Calculated properties

Calculations on the (331) face of PaCo<sub>2</sub>Ga (Fm-3m, no. 225) with DFT-r2SCAN (remark: perhaps lowered by a distortion) yield a surface energy of 1.4 J/m².